hexagonal NbRu intermetallic [P-6m2], constrained to the NbCu lattice
functional: DFT-PBEsol
average nearest-neighbour interatomic distance: 2.726 angstrom
average nearest-neighbor distance at the 12-coordinate Ru site: 2.758 angstrom